Calculated properties

Ba3RhAu2 (space group Pnma) was studied in r2SCAN meta-GGA, where its formation energy equals -0.59 eV per atom.
Within r2SCAN meta-GGA, Eu2CmTaO6 (space group #14) is found to have a mean Bader charge (Eu) of 1.62 e, a mean Bader charge (Cm) of 2.04 e, a mean Bader charge (Ta) of 2.96 e and a mean Bader charge (O) of -1.37 e.
Li3AlSiO5 (space group Pna21) was studied in r2SCAN meta-GGA, where its calculated band gap equals 5.70 eV.
I8Pb3Tl2 (space group #12) was studied in r²SCAN+rVV10, where its volume equals 45.5 Å³ per atom.
Within r2SCAN meta-GGA, Zr6CoPd (space group I4/mmm) is found to have a site moments (Co) of 1.57 μB and a site moments (Pd) of -0.06 μB.
HN2NaO6 (space group #15) was studied in r2SCAN meta-GGA, where its electron density of states mass equals 20 m_e, its effective density of conduction states at 300 K equals 2.3e+21 per cm³, its distance to the next conduction band equals 0.00 eV, its hole mass equals 17 m_e, its hole density of states mass equals 13 m_e and its effective density of valence states at 300 K equals 1.1e+21 per cm³.
Nb7Zn6 (space group #166) was studied in r2SCAN meta-GGA, where its nearest neighbours (Nb–Nb) equals 2.45 Å, its nearest neighbours (Zn–Zn) equals 2.49 Å and its nearest neighbours (Nb–Zn) equals 2.66 Å.
Within r2SCAN meta-GGA, Cs2TlF6 (space group Fm-3m) is found to have a states at Fermi level with spin-orbit coupling of 0.84 per eV per atom.
Within r2SCAN meta-GGA, MoCuAl2 (space group Cmmm) is found to have a volume of 14.3 Å³ per atom.
GdRb2S4Tm (space group #164) was studied in r²SCAN+rVV10, where its electron effective mass equals 0.68 electron masses.
GaInS2Se (space group #36) was studied in r²SCAN+rVV10 shifted to the HSE06 gap, where its refractive index at 589 nm (along a) equals 2.77, its refractive index at 589 nm (along b) equals 2.70 and its refractive index at 589 nm (along c) equals 2.79.
Bi4InS7 (space group #8) was studied in r²SCAN+rVV10, where its field gradient Vzz (In) equals -5.17 ×10²¹ V/m², its field gradient's asymmetry (In) equals 0.63, its quadrupole coupling size (In) equals 96.6 MHz and its highest NQR line (In) equals 15.6 MHz.